Simulation summary

DFT (PBEsol) run on tetragonal Sn₅GaMg₄(1 1 0) surface [P4/mmm, #123], film thickness 4.7 Å finished: density of states within about 0.2 eV of the Fermi level = 0.493 states/eV per atom
r2SCAN+D3(BJ)+SOC run on orthorhombic RhZrAs(0 1 0) surface [Pnma, #62], film thickness 5.9 Å (remark: doubtful: it includes the strain energy of another functional's geometry) finished: surface energy = 2.39 J/m²